Simulation summary

1. TiNb2Mo4Al (space group R-3m): DFT-r2SCAN electronic DOS in a window of about ±0.4 eV centered on the Fermi energy 0.929 states/eV per atom